First-principles data

Ni₃Sn₄ [No. 12], r2SCAN-relaxed structure, b < c < a; PBEsol + Boltzmann transport with a constant mean free path (remark: not checked against measurements); three-axis average of the transverse orbital MR at a field-mean free path product of 100 T nm: 1.6 %; three-axis average of the transverse orbital MR at a field-mean free path product of 1000 T nm: 45 %; orbital Δρ_∥/ρ_0 averaged over three axes at Bℓ = 100 T·nm: 0.87 %; orbital Δρ_∥/ρ_0 averaged over three axes at Bℓ = 1000 T·nm: 24 %
LaGaBi₂ [No. 191], at the r2SCAN equilibrium geometry; HSE06 + Boltzmann transport with a constant mean free path (remark: not checked against measurements; without dispersion, so weakly bound layers or chains may lie too far apart); three-axis average of the transverse orbital MR at a field-mean free path product of 100 T nm: 11 %; three-axis average of the transverse orbital MR at a field-mean free path product of 1000 T nm: 190 %; orbital Δρ_∥/ρ_0 averaged over three axes at Bℓ = 100 T·nm: 5.8 %; orbital Δρ_∥/ρ_0 averaged over three axes at Bℓ = 1000 T·nm: 65 %
YZn12 [I4/mmm], r2SCAN structure; r²SCAN + Boltzmann transport with a constant mean free path (remark: not checked against measurements); three-axis average of the transverse orbital MR at a field-mean free path product of 100 T nm: 2.9 %; three-axis average of the transverse orbital MR at a field-mean free path product of 1000 T nm: 73 %; orbital Δρ_∥/ρ_0 averaged over three axes at Bℓ = 100 T·nm: 1.9 %; orbital Δρ_∥/ρ_0 averaged over three axes at Bℓ = 1000 T·nm: 31 %
C15 ScIr₂, at the r2SCAN equilibrium geometry; HSE06 + Boltzmann transport with a constant mean free path (remark: not checked against measurements; the lattice has imaginary phonons at 295 K in one or more functionals); three-axis average of the transverse orbital MR at a field-mean free path product of 100 T nm: 4.2 %; three-axis average of the transverse orbital MR at a field-mean free path product of 1000 T nm: 88 %; orbital Δρ_∥/ρ_0 averaged over three axes at Bℓ = 100 T·nm: 1.3 %; orbital Δρ_∥/ρ_0 averaged over three axes at Bℓ = 1000 T·nm: 20 %
LaNiGa [P21/c], r2SCAN structure, axes a < b < c; HSE06 + Boltzmann transport with a constant mean free path (remark: not checked against measurements); three-axis average of the transverse orbital MR at a field-mean free path product of 100 T nm: 2.7 %; three-axis average of the transverse orbital MR at a field-mean free path product of 1000 T nm: 79 %; orbital Δρ_∥/ρ_0 averaged over three axes at Bℓ = 100 T·nm: 1.1 %; orbital Δρ_∥/ρ_0 averaged over three axes at Bℓ = 1000 T·nm: 20 %
Cu₃AsS₄ [No. 215], at the r2SCAN equilibrium geometry; LAK + Boltzmann transport with a constant mean free path (remark: not checked against measurements); three-axis average of the transverse orbital MR at a field-mean free path product of 100 T nm: 1.8 %; three-axis average of the transverse orbital MR at a field-mean free path product of 1000 T nm: 59 %; orbital Δρ_∥/ρ_0 averaged over three axes at Bℓ = 100 T·nm: 1.5 %; orbital Δρ_∥/ρ_0 averaged over three axes at Bℓ = 1000 T·nm: 26 %
Sr₂Pt₂Cd [No. 71], crystal structure from r²SCAN, cell edges a, b, c in order of increasing length; r²SCAN + Boltzmann transport with a constant mean free path (remark: not checked against measurements); three-axis average of the transverse orbital MR at a field-mean free path product of 100 T nm: 0.90 %; three-axis average of the transverse orbital MR at a field-mean free path product of 1000 T nm: 29 %; orbital Δρ_∥/ρ_0 averaged over three axes at Bℓ = 100 T·nm: 0.43 %; orbital Δρ_∥/ρ_0 averaged over three axes at Bℓ = 1000 T·nm: 12 %
Mo2OsB2 [Pnnm], r2SCAN structure, axes c < a < b; r²SCAN + SOC + Boltzmann transport with a constant mean free path (remark: not checked against measurements); three-axis average of the transverse orbital MR at a field-mean free path product of 100 T nm: 4.0 %; three-axis average of the transverse orbital MR at a field-mean free path product of 1000 T nm: 88 %; orbital Δρ_∥/ρ_0 averaged over three axes at Bℓ = 100 T·nm: 1.5 %; orbital Δρ_∥/ρ_0 averaged over three axes at Bℓ = 1000 T·nm: 23 %